formula & system & theory & remark & energy relative to the bulk rutile (P42/mnm) phase and free HF at 0 K [meV per cation] \\
\hline
unsupported (001) slab of rutile TiO₂ (space group P42/mnm) containing 10 cation layers & cell: 2×2, cell area: 84 Å², HF uptake: 8 per face per cell & one-shot HSE06 on r2SCAN+rVV10 orbitals and geometries & not checked against measurements; these methods wrongly put other TiO2 phases below rutile & -247.0 \\